First-principles data

zinc-blende indium(III) phosphide in F-43m, substitutional lithium impurity at the indium site, ground-state configuration in each charge state by DFT-HSE06 → relaxation volume (charge -2, Fermi level at the valence band top) -8.1 Å³, relaxation volume (charge -2, Fermi level at the conduction band bottom) -36.4 Å³, slope of the formation energy with tensile biaxial strain in the (001) plane (charge -2, Fermi level at the valence band top) 32 meV/%, slope of the formation energy with tensile strain under uniaxial stress along [110] (charge -2, Fermi level at the valence band top) 16 meV/%
initially bare Pt(111), after adsorbing 15.0 Br per nm², reaction 1/2 Br2(g) → Br(surface), 0.80 nm² cell by RPBE//r2SCAN+rVV10 (remark: r2SCAN+rVV10 missed its lab check; a rebuilt layer, which a real surface needn't reach; r2SCAN+rVV10's magnetism here may be an artefact) → mean reaction energy (from zero up to this coverage) -0.45 eV, mean reaction energy (from 11.2 per nm² up to this coverage) -0.18 eV
Cl-covered Si(001)-2×1, reaction Ge2H6(g) + Cl* → GeH3* + GeH3Cl(g) (exchange with a surface group; the two bonds swap partners) at a surface Si atom, 2.36 nm² cell by ωB97M-V//r2SCAN+rVV10 (remark: not checked against measurements; other bonds change too; the product isn't quite the equation's) → reverse barrier (from the adsorbed products) 0.74 eV
C54 titanium disilicide, diffusion of silicon-site germanium via silicon vacancies, path: the lowest for long-range travel along one line by RPBE (remark: not checked against measurements) → migration barrier 0.72 eV